Crystal  Space group  Case  Method  Lattice thermal conductivity (a) [W/(m K)]  Lattice thermal conductivity (b) [W/(m K)]  Lattice thermal conductivity (c) [W/(m K)]
strontium magnesium diphosphate  P21/c, No. 14  T = 600 K  r2SCAN meta-GGA  1.5  1.6  1.4